Simulation summary

formula  space group  system  theory  result
Hf0.486Zr0.514S2  P-3m1  random alloy  r2SCAN+rVV10  average Hf–S nearest-neighbor distance 2.54 Å; average Zr–S nearest-neighbor distance 2.56 Å
Fe0.5Al0.5F3  R-3c  random solid solution  r2SCAN+U  average Fe–F nearest-neighbor distance 1.93 Å; average Al–F nearest-neighbor distance 1.81 Å
CdTeSe (Se fraction 0.886)  F-43m  random solid solution  r2SCAN+rVV10  average Cd–Te nearest-neighbor distance 2.79 Å; average Cd–Se nearest-neighbor distance 2.65 Å
BaSrO (Ba fraction 0.892)  Fm-3m  random solid solution  DFT-r2SCAN  average Ba–O nearest-neighbor distance 2.76 Å; average Sr–O nearest-neighbor distance 2.66 Å
Zn0.5Cd0.5TiO3  R-3  random solid solution  DFT-r2SCAN  average Zn–O nearest-neighbor distance 2.17 Å; average Cd–O nearest-neighbor distance 2.29 Å
In0.754Ga0.246P  F-43m  random alloy  r2SCAN+rVV10  average In–P nearest-neighbor distance 2.54 Å; average Ga–P nearest-neighbor distance 2.39 Å
(Mg0.881Pd0.119)2Si  Fm-3m  random solid solution  DFT-r2SCAN  average Mg–Si nearest-neighbor distance 2.73 Å; average Pd–Si nearest-neighbor distance 2.61 Å
B0.969Ga0.031N  F-43m  random solid solution  DFT-r2SCAN  average B–N nearest-neighbor distance 1.57 Å; average Ga–N nearest-neighbor distance 1.80 Å